Computed values

| Formula | Space group | Method | net magnetic moment μ [μB per atom] |
|---|---|---|---|
| ordered La2Ga0.5Al0.5 | C2/m | r2SCAN | 0.00 |
| MnUB4 | Pbam | r2SCAN | 0.00 |